First-principles data

Crystal, Symmetry, Case, Functional, Remark, Result
CoFe2LuC, P4/mmm, -, SevenNet-l3i5 (machine-learned potential), doubtful: the cell is unstable against strain in DFT, "single-crystal elastic constant C44 51.95 GPa; Poisson's ratio (Hill) 0.356; speed of sound (longitudinal, polycrystalline) 5.471 km s⁻¹; transverse acoustic velocity v_T in polycrystalline form 2.583 km s⁻¹; Debye temperature derived from elastic moduli 380.6 K"
AlGa2BiN4, Fmm2, -, optB88-vdW, doubtful: it includes the strain energy of another functional's geometry, energy relative to the I-4 ordering -6.173 meV/atom
β-AlAgO2, -, -0.5% biaxial strain in the (001) plane, PET-MAD-S 1.6+D3(BJ) (machine-learned potential), -, ΔE vs. the undeformed cell 0.246 meV/atom; average in-plane stress (σ_xx + σ_yy)/2 (tensile > 0) -0.578 GPa
Ti5Pb, Cmmm, -0.5% biaxial strain in the (001) plane, DFT-r2SCAN, -, DOS within ~0.2 eV of E_F 1.141 states/eV per atom; ΔE vs. the undeformed cell 0.579 meV/atom; average in-plane stress (σ_xx + σ_yy)/2 (tensile > 0) -0.599 GPa
Pb4SnS2Se3, R-3m, +2% biaxial strain in the (0001) plane, DFT (LDA), -, ΔE vs. the undeformed cell 5.365 meV/atom; average in-plane stress (σ_xx + σ_yy)/2 (tensile > 0) 1.586 GPa
K2PdF3Cl, Amm2, -, DFT-r2SCAN, -, calculated minimum vertical band gap 1.742 eV
Bi2BaO6, P-31m, -, MACE-MPA-0 (machine-learned potential), -, mean atomic volume 19 Å^3/atom
Co5MoTaW, Cm, -, DFT-PBEsol, -, calculated bandgap energy 0.0 eV